| Formula | System | Functional | Remark | Result |
|---|---|---|---|---|
| the aqueous cleavage of the Al-N bond of Al(OH)2(H2O)-NHAl(OH)2(H2O) (a cluster model of AlN) by HBr | 3 further explicit waters, etchant at 1 mol/L, its parts already together, a path on which the metal first binds the new group | r2SCAN-D4/SMD//B3LYP-D4 | this method missed its lab check; includes the metal's uptake of water; the metal may hold too few waters; forms with a further bridge, which can be much lower, were left out | ΔG of the reactant complex vs. separated reactants (25 °C) -44.0 kJ mol⁻¹; ΔG‡(TS1) vs. separated reactants (Al–Br formation, 25 °C) -8.4 kJ mol⁻¹; intermediate free energy referenced to the free reactants (bond not yet broken, entering group other than water bonded to the metal, 25 °C) -15.7 kJ mol⁻¹; Gibbs free energy of TS2 (Al–N bond cleavage) relative to the separated reactants at 25 °C 31.6 kJ mol⁻¹; G(product complex) − G(separated reactants) at 25 °C -56.5 kJ mol⁻¹ |
| wet chemical oxidation of the In-P bond in InP (cluster model In(OH)₂(H₂O)-PH₂) by aqueous Br₂ | 3 further explicit waters, etchant at 1 mol/L, multistep oxidation | r2SCAN-D4/SMD//B3LYP-D4 | this method missed its lab check; includes the metal's uptake of water; the metal may hold too few waters | ΔG of the reactant complex vs. separated reactants (25 °C) -4.7 kJ mol⁻¹; G(INT1) − G(separated reactants), intact bond, split oxidant, metal with no new group other than water, 25 °C -167.2 kJ mol⁻¹; ΔG_INT2 vs. infinitely separated reactants, intact bond and no new non-aqua ligand at the metal after oxidant scission, 25 °C -184.4 kJ mol⁻¹; ΔG‡ for In-P bond cleavage via TS3 measured from the separated reactants at 25 °C -168.2 kJ mol⁻¹; G(product complex) − G(separated reactants) at 25 °C -296.3 kJ mol⁻¹ |
| Si–N bond scission by NH₄⁺/HF₂⁻ in water for the SiH(OH)₂-NHSiH₃ cluster model of silicon nitride | 3 further explicit waters, etchant at 1 mol/L, its parts already together, associative path | ωB97M-V/SMD//B3LYP-D4 | this method missed its lab check | ΔG of the reactant complex vs. separated reactants (25 °C) 11.1 kJ mol⁻¹; ΔG‡(TS1) vs. separated reactants (Si–F formation, 25 °C) 37.9 kJ mol⁻¹; free-energy difference at 25 °C (first intermediate, an adduct, minus separated reactants) 31.0 kJ mol⁻¹; ΔG‡(TS2, H transfer) measured from the separated reactants at 25 °C 48.5 kJ mol⁻¹; Gibbs energy ΔG of the 2nd intermediate (addition complex) relative to the infinitely separated reactants at 25 °C -0.2 kJ mol⁻¹; ΔG‡ for Si-N bond cleavage via TS3 measured from the separated reactants at 25 °C 6.6 kJ mol⁻¹ |
| cleavage of the Si–Ge bond by aqueous HF₂⁻ in the SiH₂(GeH₃)-GeH₃ cluster model of SiGe | no further explicit waters, etchant at 1 mol/L, associative path | ωB97M-V/C-PCM//B3LYP-D4 | this method missed its lab check; with so few waters the separated reactants lie too high, so the etchant seems too reactive | ΔG of the reactant complex vs. separated reactants (25 °C) 27.0 kJ mol⁻¹; ΔG‡(TS1) vs. separated reactants (Si–F formation, 25 °C) 60.5 kJ mol⁻¹; free-energy difference at 25 °C (first intermediate, an adduct, minus separated reactants) 52.4 kJ mol⁻¹; Gibbs free energy of TS2 (Si–Ge bond cleavage) relative to the separated reactants at 25 °C 59.8 kJ mol⁻¹; Gibbs free energy change at 25 °C from the separated reactants to the second intermediate, with the bond broken and a new group bonded to the central atom 49.9 kJ mol⁻¹; Gibbs free energy change at 25 °C from the isolated reactants to the third transition state (transfer of hydrogen) 54.9 kJ mol⁻¹ |
| the aqueous cleavage of the Hf-O bond of Hf(OH)3-OHf(OH)3 (a cluster model of HfO2) by H3PO4 | no further explicit waters, etchant at 1 mol/L, a path on which the metal first binds the new group | PBE0-D3(BJ)/SMD//B3LYP-D4 | this method missed its lab check; includes the metal's uptake of water; the metal may hold too few waters; forms with a further bridge, which can be much lower, were left out | ΔG of the reactant complex vs. separated reactants (25 °C) -31.9 kJ mol⁻¹; Gibbs free energy of the first intermediate (bond intact, new non-water ligand on the metal) relative to the separated reactants at 25 °C -30.6 kJ mol⁻¹; second-intermediate free energy referenced to the free reactants (bond not yet broken, entering group other than water bonded to the metal, 25 °C) -81.7 kJ mol⁻¹; IM3 free energy (ΔG) measured from the separate reactants at 25 °C with a new group other than water attached to the metal before bond cleavage -54.6 kJ mol⁻¹; ΔG (separated reactants → TS4, Hf–O bond forms, T = 25 °C) -42.8 kJ mol⁻¹; free energy of intermediate INT4 relative to the separated reactants, unbroken bond and a new non-water ligand bound to the metal, 25 °C -80.8 kJ mol⁻¹ |
| oxidative attack of aqueous HO₂⁻ on the Si–Ge bond of the Si(OH)F₂–GeH₃ cluster model of SiGe | 3 further explicit waters, etchant at 1 mol/L, multistep oxidation | PBE0-D3(BJ)/SMD//B3LYP-D4 | this method missed its lab check | ΔG of the reactant complex vs. separated reactants (25 °C) -35.1 kJ mol⁻¹; Gibbs free energy of the intermediate (adduct) relative to the separated reactants at 25 °C -36.9 kJ mol⁻¹; G_rel of TS2 (Ge–O formation, Si–Ge and O–O scission, H-transfer, 25 °C, zero at isolated reactants) -21.6 kJ mol⁻¹; G(product complex) − G(separated reactants) at 25 °C -484.5 kJ mol⁻¹ |
| H₂O₂/HF oxidation of the Ge-H bond in the SiGe cluster model GeH₂(SiH₃)-H, in water | 3 further explicit waters, etchant at 1 mol/L, its parts already together, one-step oxidation | ωB97M-V/SMD//B3LYP-D4 | this method missed its lab check | ΔG of the reactant complex vs. separated reactants (25 °C) 25.7 kJ mol⁻¹; G(product complex) − G(separated reactants) at 25 °C -352.3 kJ mol⁻¹ |
| acid hydrolysis of the Ge–Si bond in the SiGe cluster model GeH₂(OH)-SiH₃ by aqueous H₃O⁺ | 3 further explicit waters, etchant at 1 mol/L, direct path with no adduct | PBE0-D3(BJ)/SMD//B3LYP-D4 | this method missed its lab check; probably too high, as the hydronium must stay beside the bond | ΔG of the reactant complex vs. separated reactants (25 °C) 14.2 kJ mol⁻¹; transition-state free energy at 25 °C for germanium–oxygen bond formation, germanium–silicon bond cleavage and 4 hydrogen transfers, referenced to infinitely separated reactants 191.3 kJ mol⁻¹; G(product complex) − G(separated reactants) at 25 °C 11.6 kJ mol⁻¹ |
| the aqueous cleavage of the Zr-O bond of Zr(OH)3-OZr(OH)3 (a cluster model of ZrO2) by HF | 2 further explicit waters, etchant at 1 mol/L, a path on which the metal first binds the new group | r2SCAN-D4/SMD//B3LYP-D4 | this method missed its lab check; includes the metal's uptake of water; the metal may hold too few waters; forms with a further bridge, which can be much lower, were left out | ΔG of the reactant complex vs. separated reactants (25 °C) -48.9 kJ mol⁻¹; ΔG‡(TS1) vs. separated reactants (Zr–F formation, 25 °C) -32.3 kJ mol⁻¹; Gibbs free energy of the first intermediate (bond intact, new non-water ligand on the metal) relative to the separated reactants at 25 °C -98.5 kJ mol⁻¹; ΔG‡(TS2, H transfer) measured from the separated reactants at 25 °C -49.2 kJ mol⁻¹; second-intermediate free energy referenced to the free reactants (bond not yet broken, entering group other than water bonded to the metal, 25 °C) -100.0 kJ mol⁻¹; ΔG‡ for Zr-O bond cleavage via TS3 measured from the separated reactants at 25 °C -54.3 kJ mol⁻¹ |
| breaking of the In-Sb bond in a cluster model of InSb, In(OH)₂(H₂O)-SbH₂, on reaction with HBr in the aqueous phase | 3 further explicit waters, etchant at 1 mol/L, its parts already together, a path on which the metal first binds the new group | r2SCAN-D4/SMD//B3LYP-D4 | this method missed its lab check; includes the metal's uptake of water; the metal may hold too few waters | ΔG of the reactant complex vs. separated reactants (25 °C) -58.8 kJ mol⁻¹; Gibbs free energy of the first intermediate (bond intact, new non-water ligand on the metal) relative to the separated reactants at 25 °C -75.7 kJ mol⁻¹; ΔG‡(TS2, H transfer) measured from the separated reactants at 25 °C 49.8 kJ mol⁻¹; second-intermediate free energy referenced to the free reactants (bond not yet broken, entering group other than water bonded to the metal, 25 °C) 1.4 kJ mol⁻¹; ΔG‡ for In-Sb bond cleavage via TS3 measured from the separated reactants at 25 °C 20.5 kJ mol⁻¹; G(product complex) − G(separated reactants) at 25 °C -8.7 kJ mol⁻¹ |
| reaction of Si(OH)₃-F with aqueous H₃O⁺ that breaks the Si-F bond by acid hydrolysis | 1 further explicit water, etchant at 1 mol/L, associative path | ωB97M-V/C-PCM//B3LYP-D4 | this method missed its lab check; with so few waters the separated reactants lie too high, so the etchant seems too reactive | ΔG of the reactant complex vs. separated reactants (25 °C) 24.2 kJ mol⁻¹; ΔG‡(TS1) vs. separated reactants (Si–O formation, 25 °C) 59.4 kJ mol⁻¹; Gibbs free energy of the intermediate (adduct) relative to the separated reactants at 25 °C 57.2 kJ mol⁻¹; free energy of the second transition state (Si–F bond breaking and hydrogen transfer) with respect to the isolated reactants at 25 °C 106.7 kJ mol⁻¹; G(product complex) − G(separated reactants) at 25 °C 71.5 kJ mol⁻¹ |
| the aqueous cleavage of the Ga-As bond of Ga(OH)2(H2O)-AsH2 (a cluster model of GaAs) by HCl | 3 further explicit waters, etchant at 1 mol/L, its parts already together, a path on which the metal first binds the new group | PBE0-D3(BJ)/SMD//B3LYP-D4 | this method missed its lab check; includes the metal's uptake of water; the metal may hold too few waters | ΔG of the reactant complex vs. separated reactants (25 °C) -31.1 kJ mol⁻¹; ΔG‡(TS1) vs. separated reactants (Ga–Cl formation, 25 °C) -9.9 kJ mol⁻¹; Gibbs free energy of the first intermediate (bond intact, new non-water ligand on the metal) relative to the separated reactants at 25 °C -59.4 kJ mol⁻¹; ΔG‡(TS2, H transfer) measured from the separated reactants at 25 °C 12.3 kJ mol⁻¹; second-intermediate free energy referenced to the free reactants (bond not yet broken, entering group other than water bonded to the metal, 25 °C) -14.0 kJ mol⁻¹; G(product complex) − G(separated reactants) at 25 °C -34.5 kJ mol⁻¹ |
| Si–Si bond cleavage in the silicon cluster model SiF₃-SiH₃ by HF and H₃O⁺ in aqueous solution | 3 further explicit waters, etchant at 1 mol/L, its parts already together, associative path | DLPNO-CCSD(T)/CBS//B3LYP-D4 plus ωB97M-V/SMD solvation | this method missed its lab check | ΔG of the reactant complex vs. separated reactants (25 °C) 33.1 kJ mol⁻¹; first transition-state free energy with respect to infinitely separated reactants (silicon–fluorine bond formation and hydrogen transfer, 25 °C) 45.3 kJ mol⁻¹; Gibbs free energy of the intermediate (adduct) relative to the separated reactants at 25 °C 43.1 kJ mol⁻¹; Gibbs energy ΔG of the second TS (silicon–silicon bond cleavage and hydrogen transfer) relative to the separate reactants at 25 °C 143.9 kJ mol⁻¹; G(product complex) − G(separated reactants) at 25 °C -85.1 kJ mol⁻¹ |
| aqueous-phase silicon–oxygen bond cleavage by F⁻ in hydrogen silsesquioxane modeled as the SiH₂(OSiH₃)–OSiH₃ cluster | 3 further explicit waters, etchant at 1 mol/L, associative path | ωB97M-V/SMD//B3LYP-D4 | this method missed its lab check | ΔG of the reactant complex vs. separated reactants (25 °C) 25.4 kJ mol⁻¹; Gibbs free energy of the intermediate (adduct) relative to the separated reactants at 25 °C 22.7 kJ mol⁻¹; G(product complex) − G(separated reactants) at 25 °C 32.9 kJ mol⁻¹ |
| Hf-N scission by OH⁻ at an oxidized Hf nitride surface (aqueous, cluster model HfF₃-NH₂) | 3 further explicit waters, etchant at 1 mol/L, hydrolysis | ωB97M-V/SMD//B3LYP-D4 | this method missed its lab check; includes the metal's uptake of water; the metal may hold too few waters | ΔG of the reactant complex vs. separated reactants (25 °C) -204.3 kJ mol⁻¹; Gibbs energy of activation Δ‡G from separated reactants (hafnium–nitrogen bond cleavage, T = 25 °C) -154.9 kJ mol⁻¹; G(product complex) − G(separated reactants) at 25 °C -195.6 kJ mol⁻¹ |
| the aqueous cleavage of the Si-N bond of Si(OSiH3)2(NH2)-NHSiH3 (a cluster model of silicon oxynitride) by F⁻ with NH4⁺ | 3 further explicit waters, etchant at 1 mol/L, its parts already together, associative path | r2SCAN-D4/SMD//B3LYP-D4 | this method missed its lab check | ΔG of the reactant complex vs. separated reactants (25 °C) 23.5 kJ mol⁻¹; ΔG‡(TS1) vs. separated reactants (Si–F formation, 25 °C) 35.1 kJ mol⁻¹; free-energy difference at 25 °C (first intermediate, an adduct, minus separated reactants) 18.0 kJ mol⁻¹; ΔG‡(TS2, H transfer) measured from the separated reactants at 25 °C 15.0 kJ mol⁻¹; Gibbs energy ΔG of the 2nd intermediate (addition complex) relative to the infinitely separated reactants at 25 °C 2.9 kJ mol⁻¹; ΔG(TS3, Si–O formation) vs. separated reactants at 25 °C 38.9 kJ mol⁻¹ |
| the aqueous oxidation of the Si-H bond of SiH(CH3)2-H (a cluster model of hydrogen-rich SiC or SiCO) by peracetic acid | 3 further explicit waters, etchant at 1 mol/L, one-step oxidation | ωB97M-V/SMD//B3LYP-D4 | this method missed its lab check | ΔG of the reactant complex vs. separated reactants (25 °C) 22.3 kJ mol⁻¹; G(product complex) − G(separated reactants) at 25 °C -414.3 kJ mol⁻¹ |
| Si-N cleavage reaction in the SiN_x wet etch by aqueous H₃PO₄ (model cluster SiF₃-N(SiH₃)₂) | no further explicit waters, etchant at 1 mol/L, associative path | PBE0-D3(BJ)/SMD//B3LYP-D4 | this method missed its lab check | ΔG of the reactant complex vs. separated reactants (25 °C) 30.0 kJ mol⁻¹; ΔG‡(TS1) vs. separated reactants (Si–O formation, 25 °C) 35.6 kJ mol⁻¹; free-energy difference at 25 °C (first intermediate, an adduct, minus separated reactants) 27.1 kJ mol⁻¹; ΔG‡(TS2, H transfer) measured from the separated reactants at 25 °C 37.7 kJ mol⁻¹; Gibbs energy ΔG of the 2nd intermediate (addition complex) relative to the infinitely separated reactants at 25 °C 15.8 kJ mol⁻¹; ΔG‡ for Si-N bond cleavage via TS3 measured from the separated reactants at 25 °C 28.6 kJ mol⁻¹ |
| Si–N bond scission by N(CH₃)₄⁺/OH⁻ in water for the Si(NHSiH₃)F₂-NHSiH₃ cluster model of silicon nitride | 3 further explicit waters, etchant at 1 mol/L, its parts already together, associative path | r2SCAN-D4/SMD//B3LYP-D4 | this method missed its lab check | ΔG of the reactant complex vs. separated reactants (25 °C) 17.8 kJ mol⁻¹; free-energy difference at 25 °C (first intermediate, an adduct, minus separated reactants) -52.0 kJ mol⁻¹; ΔG‡(TS2, H transfer) measured from the separated reactants at 25 °C -11.4 kJ mol⁻¹; Gibbs energy ΔG of the 2nd intermediate (addition complex) relative to the infinitely separated reactants at 25 °C -10.6 kJ mol⁻¹; G(product complex) − G(separated reactants) at 25 °C -79.0 kJ mol⁻¹ |
| neutral-water cleavage of the Si-Si bond in SiH₃-SiH₃, a cluster model for silicon, in the aqueous phase | 4 further explicit waters, in pure water, associative path | r2SCAN-D4/SMD//B3LYP-D4 | this method missed its lab check | ΔG of the reactant complex vs. separated reactants (25 °C) 22.5 kJ mol⁻¹; free-energy difference at 25 °C (first intermediate, an adduct, minus separated reactants) 104.3 kJ mol⁻¹; Gibbs free energy ΔG at 25 °C of the second transition state, in which the Si–Si bond breaks, referenced to infinitely separated reactants 120.4 kJ mol⁻¹; Gibbs free energy change at 25 °C from the separated reactants to the second intermediate, with the bond broken and a new group bonded to the central atom 98.2 kJ mol⁻¹; free energy of the third transition state (2 hydrogen transfers) relative to the isolated reactants at 25 °C 98.1 kJ mol⁻¹; G(product complex) − G(separated reactants) at 25 °C -47.4 kJ mol⁻¹ |
| the aqueous cleavage of the Si-O bond of Si(CH3)(OH)2-OSiH3 (a cluster model of a low-k organosilicate) by HF2⁻ | 6 further explicit waters, etchant at 1 mol/L, associative path | PBE0-D3(BJ)/SMD//B3LYP-D4 | this method missed its lab check | ΔG of the reactant complex vs. separated reactants (25 °C) 10.1 kJ mol⁻¹; ΔG‡(TS1) vs. separated reactants (Si–F formation, 25 °C) 62.3 kJ mol⁻¹; Gibbs free energy of the intermediate (adduct) relative to the separated reactants at 25 °C 50.1 kJ mol⁻¹; free energy of the second transition state (Si–O bond breaking and hydrogen transfer) with respect to the isolated reactants at 25 °C 55.2 kJ mol⁻¹; G(product complex) − G(separated reactants) at 25 °C 7.7 kJ mol⁻¹ |
| HO₂⁻-induced Mo–O scission in MoO₂(OH)-OMoO₂OH (a cluster mimicking MoO₃) in aqueous medium via a pathway that preserves the reagent's O–O bond | 3 further explicit waters, etchant at 1 mol/L, a path on which the metal first binds the new group | PBE0-D3(BJ)/SMD//B3LYP-D4 | this method missed its lab check; includes the metal's uptake of water; the metal may hold too few waters; forms with a further bridge, which can be much lower, were left out | ΔG of the reactant complex vs. separated reactants (25 °C) -101.4 kJ mol⁻¹; Gibbs free energy of the first intermediate (bond intact, new non-water ligand on the metal) relative to the separated reactants at 25 °C -76.0 kJ mol⁻¹; ΔG‡(TS2, H transfer) measured from the separated reactants at 25 °C -73.5 kJ mol⁻¹; second-intermediate free energy referenced to the free reactants (bond not yet broken, entering group other than water bonded to the metal, 25 °C) -117.6 kJ mol⁻¹; ΔG‡ for Mo-O bond cleavage via TS3 measured from the separated reactants at 25 °C -46.9 kJ mol⁻¹ |
| rupture of the Si–N linkage upon HF₂⁻ attack on Si(NH₂)₂(OH)–NHSiH₃ (a molecular model of silicon nitride) in aqueous media | 2 further explicit waters, etchant at 1 mol/L, associative path | ωB97M-V/SMD//B3LYP-D4 | this method missed its lab check | ΔG of the reactant complex vs. separated reactants (25 °C) 16.5 kJ mol⁻¹; ΔG‡(TS1) vs. separated reactants (Si–F formation, 25 °C) 42.8 kJ mol⁻¹; free-energy difference at 25 °C (first intermediate, an adduct, minus separated reactants) -29.7 kJ mol⁻¹; free energy of the second transition state (formation of the Si–F bond) relative to the isolated reactants at 25 °C 33.7 kJ mol⁻¹; Gibbs energy ΔG of the 2nd intermediate (addition complex) relative to the infinitely separated reactants at 25 °C 10.2 kJ mol⁻¹; Gibbs free energy change at 25 °C from the isolated reactants to the third transition state (transfer of hydrogen) 31.2 kJ mol⁻¹ |
| the aqueous cleavage of the Sn-O bond of Sn(OH)3-OGa(OH)2(H2O) (a cluster model of an oxide of In, Ga, Zn or Sn, such as IGZO or ITO) by acid hydrolysis with H3O⁺ | 3 further explicit waters, etchant at 1 mol/L, hydrolysis | ωB97M-V/C-PCM//B3LYP-D4 | this method missed its lab check; includes the metal's uptake of water; the metal may hold too few waters; forms with a further bridge, which can be much lower, were left out | ΔG of the reactant complex vs. separated reactants (25 °C) -87.7 kJ mol⁻¹; Gibbs energy of activation Δ‡G from separated reactants (tin–oxygen bond cleavage, T = 25 °C) -32.5 kJ mol⁻¹ |